The neutral V_Mg defect (site 1 of 3) in Mg2ZnO3 (space group Pmmm) (48-atom supercell, referenced to the pure elements) was studied in PET-OMat-S (machine-learned potential), where its ΔEf equals 7.17 eV.